formula; space group; system; theory; result
Mg2La2Pd; I4/mmm; +1.5% biaxial strain in the (001) plane; HSE06; "energy relative to the unstrained cell 2.286 meV/atom; mean in-plane stress, positive in tension 0.804 GPa"
Ag2ZnSiS4; Pc, monoclinic; -1.5% isotropic strain within the (010) plane; PBEsol; static dielectric constant 9.1
dhcp Pd; P63/mmc; -0.8% uniaxial strain along [11-20]; HSE12s; lowest optical phonon at the zone centre (negative if imaginary) 32.16 cm⁻¹
Rb3LaCl6; R-3, rhombohedral; -; r²SCAN+D3(BJ)-ATM; formation energy -2.50 eV/atom